DFT results

Calculations on trigonal Cu5Ag4Ti in P3m1, #156 with LDA yield a calculated energy gap of 0.00 eV.
Calculations on monoclinic PNO2F6 in C2/m, #12 (at 1 GPa) with LDA yield a calculated minimum direct energy gap of 3.461 eV.
Calculations on orthorhombic moly disilicide (MoSi2) in Pnma, #62 with PBEsol yield a formation energy of -0.57 eV atom⁻¹. Experiment gives MoSi2 (tetragonal, I4/mmm) a formation enthalpy of -131.9 kJ/mol.
Calculations on trigonal PdCaPO6 in P312, #149 (-3.6% biaxial strain in the (0001) plane) with LDA yield a calculated energy gap of 0.00 eV.